Computed values

compound & symmetry & case & measured & functional & remark & result \\
\hline
Sc$_{2}$H$_{3}$P$_{3}$O$_{9}$ & P6$_{3}$/m, no. 176 & (0001)-plane biaxial strain: +2.4% & - & SevenNet-0 (machine-learned potential) & - & lowest optical phonon frequency at Γ (imaginary shown as negative) 75.03 cm-1 \\
rock-salt TiN & - & - & plasma energy 7 eV & PBE & - & DOS within ~0.2 eV of E$_{F}$ 0.406 states/eV per atom; average band velocity magnitude at E$_{F}$ 7.284 10⁵ m/s; direction-averaged ω$_{p}$ 7.874 eV; orientation-averaged ρλ product 5.961 10⁻¹⁶ Ω m² \\
Cu2AsCl & P-6m2 & at 8 GPa & - & PBE+D3 & - & DOS within ~0.4 eV of E$_{F}$ 0.261 states/eV per atom \\
BaHgF4 & R-3m & at 4 GPa & - & PBE & - & cell volume per atom 17.1 Å3/atom \\
Sn$_{2}$Ge$_{2}$SeTe$_{3}$ & - & isolated sheet & - & LDA & - & computed lowest direct bandgap 0.309 eV \\
TiNbCSi & R3m & at 6 GPa & - & LAK & - & DOS within ~0.2 eV of E$_{F}$ 0.529 states/eV per atom; average band velocity magnitude at E$_{F}$ 4.696 10⁵ m/s \\
SnO & - & isolated sheet, both in-plane lattice constants changed by +3% & - & PBE & - & ionization potential (IP) 5.17 eV \\
Al$_{2}$PAs & R3m, no. 160 & under biaxial strain of +1% in the (0001) plane, other dimensions fixed & - & HSE06@PBE & - & computed lowest direct bandgap 2.877 eV \\
NaLaHf2O6 & P4/mmm & - & - & r2SCAN & - & density 7.552 g/cm3; mean distance to the closest neighbouring atom 2.192 Å; unit-cell parameter a 4.052 Å; unit-cell edge length c 8.233 Å; mean Hf-site bond distance (CN = 6) 2.050 Å \\
KCuH$_{3}$ & I4/mcm, no. 140 & (001)-plane biaxial strain: -1.5% & - & PBE & without LO-TO splitting & ω$_{max}$(Γ) 1528 cm-1 \\
ZrPtSe$_{4}$ & P2/c, no. 13 & (100)-plane biaxial strain: -1% & - & PET-MAD-S 1.6+D3(BJ) (machine-learned potential) & - & energy relative to the unstrained structure 1.287 meV atom⁻¹; mean in-plane stress (negative in compression) -0.909 GPa \\
Cd$_{2}$GaTaBi$_{4}$ & Pmm2, no. 25 & - & - & rev-vdW-DF2 & doubtful: the pseudopotential, basis or grid may have caused an error & lowest optical phonon frequency at Γ (imaginary shown as negative) -87.45 cm-1 \\
ZrSiGe$_{2}$ & P3m1, no. 156 & - & - & r2SCAN & - & total DOS at the Fermi energy 0.122 states/eV per atom \\
CrB-type SrSi & - & - & - & PW91 & - & DOS within ~0.2 eV of E$_{F}$ 0.377 states/eV per atom; average band velocity magnitude at E$_{F}$ 3.861 10⁵ m/s \\
cubic Laves phase SrPt$_{2}$ & - & at the lattice parameters of BaPt$_{2}$ & - & PBEsol & - & incompressibility 105 GPa \\
Hf$_{2}$GeSiO$_{8}$ & I-4, no. 82 & under uniaxial strain of -3% in the [100] direction & - & MACE-MPA-0 (machine-learned potential) & - & cell volume per atom 10.1 Å3/atom \\
WC-type NbN & - & (10-10)-plane biaxial strain: -3.6% & - & PBE & - & DOS within ~0.2 eV of E$_{F}$ 0.123 states/eV per atom; energy relative to the unstrained structure 68.40 meV atom⁻¹; mean in-plane stress (negative in compression) -29.20 GPa \\
SrLaInO$_{4}$ & I4mm, no. 107 & - & - & PBEsol & without LO-TO splitting & ω$_{max}$(Γ) 704 cm-1 \\
Ti$_{3}$WC$_{4}$ & Pm-3m, no. 221 & - & - & PBEsol & - & computed E$_{g}$ 0.00 eV \\
LaB$_{6}$ & Pm-3m, no. 221 & - & highest zone-centre phonon 1242 cm⁻¹ (A1g mode, Raman) & PBEsol & without LO-TO splitting & ω$_{max}$(Γ) 1294 cm-1 \\
CdHgZnS$_{3}$ & Imm2, no. 44 & - & - & PW91 & doubtful: it includes the strain energy of another functional's geometry & heat of formation -0.52 eV per atom \\
ZrTiSi$_{2}$ & Pmmm, no. 47 & - & - & r2SCAN & - & heat of formation -0.51 eV per atom \\
K$_{3}$NaCuCl$_{6}$ & R-3m, no. 166 & - & - & LDA & - & DOS within ~0.4 eV of E$_{F}$ 0.353 states/eV per atom; maximum site-projected spin moment 0.399 μB \\
Ti2Fe4SnC & P4/mmm & - & - & PET-OMat-S (machine-learned potential) & - & cell volume per atom 11.9 Å3/atom \\